amorphous Ga-Zn-O with Ga:Zn = 1:1, 10 O atoms (those within 4 Å of the defect) at interstitial H (charge -1; as H on metal; nearest metals Zn at 1.6 Å, Zn at 1.9 Å, Ga at 2.2 Å, Ga at 3.0 Å and Ga at 3.1 Å) by DFT-r2SCAN (remark: not checked against measurements; a learned potential made the glass; usually not the lowest form at this charge; without the cell's charged background, about 0.2 eV higher per unit of positive charge) -> initial-state ⟨E$_{B}$(defect) − E$_{B}$(no defect)⟩ for the O 1s level of the same atoms -0.19 eV